| Compound | System | Functional | Remark | Result |
|---|---|---|---|---|
| aqueous OH⁻ attack on the Si-H bond of Si(SiH3)(OH)2-H, a cluster model of silicon, in the presence of N(CH3)4⁺ | microsolvated by 3 additional H2O, c(preassociated etchant) = 1 mol/L, associative path | ωB97M-V/C-PCM//B3LYP-D4 | this method missed its lab check; the change with temperature is unreliable | log10 of the reaction rate per bond in 1/s from the Eyring equation at 80 °C with the preassociated etchant complex at 1 M 6.3 |
| the aqueous cleavage of the Si-N bond of Si(CH2SiH3)(OH)2-NHSiH3 (a cluster model of SiCN) by two HF | 3 further explicit waters, etchant at 1 mol/L, its parts already together, associative path | r2SCAN-D4/SMD//B3LYP-D4 | this method missed its lab check; the change with temperature is unreliable; ωB97M-V's Si-N barriers are far below those from measured etch rates | log10 of the reaction rate per bond in 1/s from the Eyring equation at 80 °C with the preassociated etchant complex at 1 M 5.6 |
| the aqueous cleavage of the Si-O bond of SiF3-OSi(OH)3 (a cluster model of SiO2) by HF2⁻ | 2 further explicit waters, etchant at 1 mol/L, associative path | r2SCAN-D4/SMD//B3LYP-D4 | this method missed its lab check; the change with temperature is unreliable | per-bond log10 TST rate (rate in s⁻¹) for 1 M etchant at T = 80 °C 8.8 |
| aqueous reaction Si(OH)3-NHSiH3 + HF2⁻ (Si–N scission, SiN_x cluster model) | plus 6 explicit H2O, etchant conc. 1 M, proceeding associatively | LC-ωPBE-D3(BJ)/SMD//B3LYP-D4 | this method missed its lab check; the change with temperature is unreliable; ωB97M-V's Si-N barriers are far below those from measured etch rates | per-bond log10 TST rate (rate in s⁻¹) for 1 M etchant at T = 80 °C 3.1 |
| the aqueous cleavage of the Ge-Si bond of Ge(SiH3)3-SiH3 (a cluster model of SiGe) by F⁻ with NH4⁺ | 3 further explicit waters, etchant at 1 mol/L, its parts already together, direct path with no adduct | ωB97M-V/C-PCM//B3LYP-D4 | this method missed its lab check; the change with temperature is unreliable; a lower path may exist; ωB97M-V's barriers for Ge and SiGe are far above those from measured etch rates | log10 of the reaction rate per bond in 1/s from the Eyring equation at 80 °C with the preassociated etchant complex at 1 M -17.5 |
| the aqueous cleavage of the Sc-O bond of Sc(OH)2(H2O)-OSi(OH)3 (a cluster model of a silicate of Sc) by HCl | 3 further explicit waters, etchant at 1 mol/L, its parts already together, a path on which the metal first binds the new group | PBE0-D3(BJ)/SMD//B3LYP-D4 | this method missed its lab check; the change with temperature is unreliable; the metal has fewer neighbors than in many solids, so may react far more easily than its film; the metal may hold too few waters; ωB97M-V's barriers on metals are below measured ones; forms with a further bridge, which can be much lower, were left out | log10 of the reaction rate per bond in 1/s from the Eyring equation at 80 °C with the preassociated etchant complex at 1 M 5.2 |
| aqueous-phase Si–O bond breaking in the Si(OH)3-OB(OH)2 borosilicate-glass cluster model by anionic HF2⁻ with NH4⁺ | microsolvated by 3 additional H2O, c(preassociated etchant) = 1 mol/L, associative path | LC-ωPBE-D3(BJ)/SMD//B3LYP-D4 | this method missed its lab check; the change with temperature is unreliable | log10 of the reaction rate per bond in 1/s from the Eyring equation at 80 °C with the preassociated etchant complex at 1 M 4.8 |
| the aqueous cleavage of the Si-O bond of Si(OH)3-OSi(NH2)3 (a cluster model of silicon oxynitride) by F⁻ | 3 further explicit waters, etchant at 1 mol/L, associative path | PBE0-D3(BJ)/SMD//B3LYP-D4 | this method missed its lab check; the change with temperature is unreliable | per-bond log10 TST rate (rate in s⁻¹) for 1 M etchant at T = 80 °C 2.4 |
| aqueous cleavage of the Si-O bond of Si(CH3)2-O in the ring Si(CH3)2O(SiH2O)3 (a cluster model of a low-k organosilicate) by water | 3 additional explicit water molecules, pure water, direct pathway without an adduct | LC-ωPBE-D3(BJ)/SMD//B3LYP-D4 | this method missed its lab check; the change with temperature is unreliable | log₁₀(k_TST/s⁻¹) per bond (pure H₂O, 80 °C) -7.8; log₁₀(k_TST/s⁻¹) per bond (pure H₂O, 160 °C) -5.8 |
| aqueous-phase reaction of HF2⁻ and NH4⁺ with the silicon cluster model Si(SiH3)2F-SiH3 that breaks the Si–Si bond | microsolvated by 3 additional H2O, c(preassociated etchant) = 1 mol/L, associative path | LC-ωPBE-D3(BJ)/SMD//B3LYP-D4 | this method missed its lab check; the change with temperature is unreliable | log10 of the reaction rate per bond in 1/s from the Eyring equation at 80 °C with the preassociated etchant complex at 1 M -3.9 |
| neutral-water hydrolysis of the Si-N bond of Si(NH2)2-NH in the Si(NH2)2NH(SiH2NH)3 ring (a silicon nitride cluster) | associative mechanism, in pure water, 3 extra water molecules treated explicitly | LC-ωPBE-D3(BJ)/SMD//B3LYP-D4 | this method missed its lab check; the change with temperature is unreliable; ωB97M-V's Si-N barriers are far below those from measured etch rates | log₁₀(k_TST/s⁻¹) per bond (pure H₂O, 80 °C) -0.3; log₁₀(k_TST/s⁻¹) per bond (pure H₂O, 160 °C) 0.4 |
| aqueous cleavage of the Zn-O bond of Zn(OH)(H2O)2-OZn(OH)(H2O)2 (a cluster model of an oxide of In, Ga, Zn or Sn, such as IGZO or ITO) by acetic acid | with 3 extra explicit water molecules and 1 M etchant, route where the new group first attaches to the metal | r2SCAN-D4/SMD//B3LYP-D4 | this method missed its lab check; the change with temperature is unreliable; the metal has fewer neighbors than in many solids, so may react far more easily than its film; the metal may hold too few waters; ωB97M-V's barriers on metals are below measured ones; forms with a further bridge, which can be much lower, were left out | per-bond log10 TST rate (rate in s⁻¹) for 1 M etchant at T = 80 °C 8.2 |
| aqueous-phase reaction of Si(OH)3-OH with H3PO4 and H3O⁺ that breaks the Si–O bond | microsolvated by 3 additional H2O, c(preassociated etchant) = 1 mol/L, associative path | ωB97M-V/C-PCM//B3LYP-D4 | this method missed its lab check; the change with temperature is unreliable | log10 of the reaction rate per bond in 1/s from the Eyring equation at 80 °C with the preassociated etchant complex at 1 M 2.2; log10 of the reaction rate per bond in 1/s from the Eyring equation at 160 °C with the preassociated etchant complex at 1 M 2.2 |
| HF-mediated Si–N bond scission in the SiCN model cluster Si(OH)3-N(CH3)SiH3 in water | plus 3 explicit H2O, etchant conc. 1 M, proceeding associatively | PBE0-D3(BJ)/SMD//B3LYP-D4 | this method missed its lab check; the change with temperature is unreliable; ωB97M-V's Si-N barriers are far below those from measured etch rates | per-bond log10 TST rate (rate in s⁻¹) for 1 M etchant at T = 80 °C 5.1 |
| NH2O⁻-induced Si–Si cleavage of SiH(SiH3)F-SiH3 in water (cluster model for Si) | plus 3 explicit H2O, etchant conc. 1 M, proceeding associatively | ωB97M-V/C-PCM//B3LYP-D4 | this method missed its lab check; the change with temperature is unreliable | per-bond log10 TST rate (rate in s⁻¹) for 1 M etchant at T = 80 °C 5.6 |
| the aqueous oxidation of the Si-Si bond of SiH(OH)-Si on an edge of a ten-atom cage cut from silicon and capped with H, as on a (100) face (a cluster model of silicon) by peracetic acid with HF | 3 further explicit waters, etchant at 1 mol/L, its parts already together, multistep oxidation | LC-ωPBE-D3(BJ)/SMD//B3LYP-D4 | this method missed its lab check; the change with temperature is unreliable | log10 of the reaction rate per bond in 1/s from the Eyring equation at 80 °C with the preassociated etchant complex at 1 M -1.3 |
| hydrolysis of the Ge–Si bond in the SiGe cluster model Ge(OH)F2-SiH3 by H2O in aqueous solution | associative mechanism, in pure water, 3 extra water molecules treated explicitly | LC-ωPBE-D3(BJ)/SMD//B3LYP-D4 | this method missed its lab check; the change with temperature is unreliable; ωB97M-V's barriers for Ge and SiGe are far above those from measured etch rates | log₁₀(k_TST/s⁻¹) per bond (pure H₂O, 80 °C) -17.3; log₁₀(k_TST/s⁻¹) per bond (pure H₂O, 160 °C) -13.3 |
| Si–O bond cleavage by aqueous H2F3⁻ at Si(OH)2-O in the Si(OH)2O(SiH2O)2 ring (a cluster model of strained SiO2) | plus 3 explicit H2O, etchant conc. 1 M, proceeding associatively | LC-ωPBE-D3(BJ)/SMD//B3LYP-D4 | this method missed its lab check; the change with temperature is unreliable | per-bond log10 TST rate (rate in s⁻¹) for 1 M etchant at T = 80 °C 2.8 |
| aqueous OH⁻ etching of the Si-O bond of Si(CH3)2-O in the ring cluster Si(CH3)2O(SiH2O)3 (model of a low-k organosilicate dielectric) | plus 3 explicit H2O, etchant conc. 1 M, proceeding associatively | ωB97M-V/C-PCM//B3LYP-D4 | this method missed its lab check; the change with temperature is unreliable | per-bond log10 TST rate (rate in s⁻¹) for 1 M etchant at T = 80 °C 1.5 |
| the aqueous oxidation of the Si-H bond of SiH3-H by H2O2 with F⁻ | 3 further explicit waters, etchant at 1 mol/L, its parts already together, multistep oxidation | DLPNO-CCSD(T)/CBS//B3LYP-D4 plus ωB97M-V/SMD solvation | this method missed its lab check; the change with temperature is unreliable | log10 of the reaction rate per bond in 1/s from the Eyring equation at 80 °C with the preassociated etchant complex at 1 M -5.7 |
| Si(NHSiH3)2(NH2)-NHSiH3 + 2 HF reaction in water (Si–N cleavage, silicon nitride cluster model) | microsolvated by 3 additional H2O, c(preassociated etchant) = 1 mol/L, associative path | LC-ωPBE-D3(BJ)/SMD//B3LYP-D4 | this method missed its lab check; the change with temperature is unreliable; ωB97M-V's Si-N barriers are far below those from measured etch rates | log10 of the reaction rate per bond in 1/s from the Eyring equation at 80 °C with the preassociated etchant complex at 1 M 6.7 |
| the aqueous cleavage of the Ge-Ge bond of Ge(OH)2-Ge on an edge of a ten-atom cage cut from germanium and capped with H, as on a (100) face (a cluster model of germanium) by OH⁻ | 3 further explicit waters, etchant at 1 mol/L, associative path | ωB97M-V/C-PCM//B3LYP-D4 | this method missed its lab check; the change with temperature is unreliable; ωB97M-V's barriers for Ge and SiGe are far above those from measured etch rates | per-bond log10 TST rate (rate in s⁻¹) for 1 M etchant at T = 80 °C 1.4 |
| the aqueous cleavage of the Si-H bond of Si(SiH3)3-H (a cluster model of silicon) by HF2⁻ | 6 further explicit waters, etchant at 1 mol/L, associative path | LC-ωPBE-D3(BJ)/SMD//B3LYP-D4 | this method missed its lab check; the change with temperature is unreliable | per-bond log10 TST rate (rate in s⁻¹) for 1 M etchant at T = 80 °C -3.3 |
| the aqueous oxidation of the Si-C bond of Si(OH)F2-CH2SiH3 (a cluster model of SiC or SiCO) by H2SO5 | 3 further explicit waters, etchant at 1 mol/L, its parts already together, multistep oxidation | r2SCAN-D4/SMD//B3LYP-D4 | this method missed its lab check; the change with temperature is unreliable | log10 of the reaction rate per bond in 1/s from the Eyring equation at 80 °C with the preassociated etchant complex at 1 M -1.5; log10 of the reaction rate per bond in 1/s from the Eyring equation at 130 °C with the preassociated etchant complex at 1 M -0.7 |
| HF-mediated In–N bond scission in the InN model cluster In(OH)F(H2O)-NHIn(OH)2(H2O) in water | with 3 extra explicit water molecules and 1 M etchant, route where the new group first attaches to the metal | PBE0-D3(BJ)/SMD//B3LYP-D4 | this method missed its lab check; the change with temperature is unreliable; the metal has fewer neighbors than in many solids, so may react far more easily than its film; the metal may hold too few waters; ωB97M-V's barriers on metals are below measured ones; forms with a further bridge, which can be much lower, were left out | per-bond log10 TST rate (rate in s⁻¹) for 1 M etchant at T = 80 °C 3.5 |
| attack of H3PO4(aq) that breaks the Si–N bond of Si(NH2)2(OH)-NHSiH3 (a cluster representing silicon nitride) | plus 4 explicit H2O, etchant conc. 1 M, proceeding associatively | ωB97M-V/C-PCM//B3LYP-D4 | this method missed its lab check; the change with temperature is unreliable; probably overstates the barrier, as another protonated group would leave first; ωB97M-V's Si-N barriers are far below those from measured etch rates | per-bond log10 TST rate (rate in s⁻¹) for 1 M etchant at T = 80 °C 7.3; per-bond log10 TST rate (rate in s⁻¹) for 1 M etchant at T = 160 °C 8.0 |
| Si–Ge oxidation by H2O2(aq) in SiGe modeled as the Si(OH)2F-GeH3 cluster | with 3 extra water molecules treated explicitly, 1 mol L⁻¹ etchant, oxidation via a multistep mechanism | r2SCAN-D4/SMD//B3LYP-D4 | this method missed its lab check; the change with temperature is unreliable; ωB97M-V's barriers for Ge and SiGe are far above those from measured etch rates | per-bond log10 TST rate (rate in s⁻¹) for 1 M etchant at T = 80 °C 5.2 |
| Ge-Ge bond cleavage in Ge(GeH3)3-GeH3 (a cluster model of germanium) by NH2O⁻ in aqueous solution | 1 M etchant, +3 explicit H2O, direct reaction, no adduct formed | LC-ωPBE-D3(BJ)/SMD//B3LYP-D4 | this method missed its lab check; the change with temperature is unreliable; ωB97M-V's barriers for Ge and SiGe are far above those from measured etch rates | per-bond log10 TST rate (rate in s⁻¹) for 1 M etchant at T = 80 °C -9.6 |
| aqueous-phase Ge–N bond scission by F⁻ in the model cluster GeF3-NHGe(OH)3 for the oxidised surface of germanium nitride | plus 3 explicit H2O, etchant conc. 1 M, proceeding associatively | LC-ωPBE-D3(BJ)/SMD//B3LYP-D4 | this method missed its lab check; the change with temperature is unreliable | per-bond log10 TST rate (rate in s⁻¹) for 1 M etchant at T = 80 °C 5.2 |
| Si-Cl scission by HF2⁻ (aq., Si(SiH3)3-Cl cluster for post-halogen-etch Si) | +1 explicit H2O, [etchant] = 1 M, associative route | LC-ωPBE-D3(BJ)/SMD//B3LYP-D4 | this method missed its lab check; the change with temperature is unreliable; with so few waters the barrier may be far off | per-bond log10 TST rate (rate in s⁻¹) for 1 M etchant at T = 80 °C 7.7 |
| wet-etch step in which aqueous F⁻ breaks the Hf-O bond of the HfO2 cluster model Hf(OH)3-OHf(OH)3 | with 3 extra explicit water molecules and 1 M etchant, route where the new group first attaches to the metal | ωB97M-V/C-PCM//B3LYP-D4 | this method missed its lab check; the metal has fewer neighbors than in many solids, so may react far more easily than its film; the metal may hold too few waters; ωB97M-V's barriers on metals are below measured ones; forms with a further bridge, which can be much lower, were left out | per-bond log10 TST rate (rate in s⁻¹) for 1 M etchant at T = 25 °C 1.4 |
| the aqueous cleavage of the Si-Si bond of SiH3-SiH3 (a cluster model of silicon) by F⁻ | 4 further explicit waters, etchant at 1 mol/L, associative path | ωB97M-V/C-PCM//B3LYP-D4 | this method missed its lab check; the change with temperature is unreliable; rough, as its top isn't a saddle | per-bond log10 TST rate (rate in s⁻¹) for 1 M etchant at T = 80 °C -0.2 |